First-principles data

| Compound | Space group | Method | Bulk modulus B0 [GPa] |
|---|---|---|---|
| In3BN4 | P-43m | DFT-PBEsol | 172 |
| Zn5SeTe4 | I-4m2 | Stillinger-Weber (force field) | 59 |
| Al2PBi | Pmc2_1 | PET-OMAD-S (machine-learned potential) | 59 |
| BaLu2Ag3 | P4/mmm | PET-OMat-S (machine-learned potential) | 46 |